Calculated properties

When Cd6S3Se2Te in P3m1 (+0.75% biaxial strain in the (0001) plane) is calculated with Stillinger-Weber (force field), the strain energy is 1.087 meV/atom and the average in-plane normal stress (+ tensile, − compressive) is 0.836 GPa.

When monoclinic In$_5$AlN$_6$ (indium aluminum nitride) in Cm, #8 (+2.25% strain along the [100] axis, no transverse cell relaxation) is calculated with PET-OMAD-S (machine-learned potential), the strain energy is 5.051 meV/atom and the uniaxial tensile stress (negative in compression) is 4.857 GPa.

We ran PET-OMat-S (machine-learned potential) on CaAuAs in P63/mmc (+1% biaxial strain in the (10-10) plane) and found that its strain energy is 1.336 meV/atom and its average in-plane normal stress (+ tensile, − compressive) is 0.896 GPa.

When trigonal LaLuO$_3$ (lanthanum lutetium oxide) in P3m1, #156 ((0001)-plane biaxial strain: +2.4%) is calculated with PBE+D3(BJ), the strain energy is 12.71 meV/atom and the average in-plane normal stress (+ tensile, − compressive) is 5.799 GPa.

When hexagonal intermetallic Ti$_3$Bi in P6$_3$/mmc, #194 ((0001)-plane biaxial strain: +1%) is calculated with PET-OMAD-S (machine-learned potential), the strain energy is 1.992 meV/atom and the average in-plane normal stress (+ tensile, − compressive) is 1.694 GPa.

When orthorhombic CsSnBr$_2$I in Amm2, #38 (+1% [001] uniaxial strain) is calculated with PET-MAD-S 1.6 (machine-learned potential), the strain energy is 0.314 meV/atom and the uniaxial tensile stress (negative in compression) is 0.236 GPa.

When cubic Cu$_6$FeGeS$_8$ in F$\bar{4}$3m, #216 (-2.4% (001) biaxial strain, out-of-plane dimension fixed) is calculated with DFT (PBEsol) (remark: doubtful), the strain energy is 13.14 meV/atom.

We ran DFT (PBE) on trigonal intermetallic Ta$_2$NbMoCo$_8$ in P3m1, #156 (+2.4% (0001) biaxial strain, out-of-plane dimension fixed) (remark: doubtful) and found that its strain energy is 20.19 meV/atom.

When tetragonal YTaO$_4$ (yttrium tantalum oxide) in I$\bar{4}$m2, #119 (+2.4% (001) biaxial strain, out-of-plane dimension fixed) is calculated with MACE-MPA-0+D3(BJ) (machine-learned potential), the strain energy is 19.98 meV/atom and the average in-plane normal stress (+ tensile, − compressive) is 8.437 GPa.

We ran GFN1-xTB (tight binding) on β-Ga$_2$O$_3$ (+1% [010] uniaxial strain) and found that its strain energy is 0.489 meV/atom and its uniaxial tensile stress (negative in compression) is 1.451 GPa.

We ran LAK on orthorhombic ordered W$_{0.5}$Mo$_{0.5}$ in Cmmm, #65 ((010)-plane biaxial strain: +1.5%) (remark: doubtful) and found that its strain energy is 10.01 meV/atom.

We ran GFN1-xTB (tight binding) on wurtzite GaP in P6$_3$mc, #186 (+3% (0001) biaxial strain, out-of-plane dimension fixed) and found that its strain energy is 19.93 meV/atom and its average in-plane normal stress (+ tensile, − compressive) is 4.410 GPa.

When ScAlO$_3$ perovskite ((010)-plane biaxial strain: -1.5%) is calculated with PET-OMat-S (machine-learned potential), the strain energy is 5.508 meV/atom and the average in-plane normal stress (+ tensile, − compressive) is -6.231 GPa.

We ran DFT-LDA on O3-NaCoO2 in R-3m (+3% uniaxial strain along [1-100]) and found that its strain energy is 7.229 meV/atom and its uniaxial tensile stress (negative in compression) is 8.806 GPa.

When monoclinic Ga$_3$Al$_3$NP$_5$ in Cm, #8 (+3% strain along the [010] axis, no transverse cell relaxation) is calculated with MACE-MPA-0+D3(BJ) (machine-learned potential), the strain energy is 7.254 meV/atom and the uniaxial tensile stress (negative in compression) is 4.051 GPa.

We ran DFT (PBEsol) on Pb2ZrTiO6 in Pmm2 (-1.5% uniaxial strain along [010]) and found that its strain energy is 1.694 meV/atom and its uniaxial tensile stress (negative in compression) is -2.556 GPa.